We ran r2SCAN+rVV10 on a free-standing (101) film of 8 cation layers cut from tetragonal (P42/nmc) HfO2 (indexed on a 3.6 × 3.6 × 5.2 Å cell, in-plane lattice relaxed, with areas as cut, bare) (remark: not checked against measurements; the film left that phase as it relaxed, and what it became depends on the search; the k-mesh can miss a band edge) and found that its ionisation energy (mean of both faces) is 7.15 eV, its average electron affinity (EA) of the top and bottom surfaces is 2.36 eV and its calculated electronic band gap (counting any surface states) is 4.79 eV. We ran r2SCAN+rVV10 on a free-standing (111) slab of polar orthorhombic (Pca21) ZrO₂ with 5 cation layers (P ∥ c, 3 H₂O(ads) per face and 1 H⁺ transferred (+ face → − face) per 46 Å² cell) (remark: not checked against measurements; sensitive to the arrangement of H; the k-mesh can miss a band edge) and found that its ionisation energy of the positively polarised face is 5.90 eV, its ionization energy of the negative polar surface is 6.33 eV, its electron affinity of the positive polar surface is 1.47 eV, its P− surface electron affinity is 1.90 eV and its calculated electronic band gap (counting any surface states) is 4.43 eV.